ScIn3N4 in Pm-3m by PBE → bulk modulus B0 167 GPa
fcc Co by MEAM (force field) → bulk modulus B0 195 GPa; vs experimental value: bulk modulus = 187 GPa (fcc)